Simulation summary

| compound | space group | system | functional | mean atomic volume [Å3/atom] |
|---|---|---|---|---|
| Ca2ZrO4 | Pbam | - | r2SCAN+D3(BJ)-ATM | 13 |
| MoCr7 | I4/mmm | -2% biaxial strain in the (001) plane | DFT-r2SCAN | 12 |
| Ba4Pb2BiAsSb2 | Pm | - | DFT-r2SCAN | 41 |
| Sn3HfO8 | C2/m | - | r2SCAN+rVV10 | 12 |